First-principles data

crystal & symmetry & functional & result \\
\hline
RaVS$_3$ & Cmc2$_1$, #36 & DFT-r2SCAN & spontaneous magnetization 0.096 T \\
Mn$_5$V(PO$_4$)$_6$ & P1, #1 & r2SCAN+U & spontaneous magnetization 0.054 T \\
Sc$_5$Sb & Cmmm, #65 & DFT-r2SCAN & spontaneous magnetization 0.28 T; spin polarisation P(E$_F$) 30 % \\
TaCrMnGa & F-43m & DFT-r2SCAN & spontaneous magnetization 0.64 T; spin polarisation P(E$_F$) -62 % \\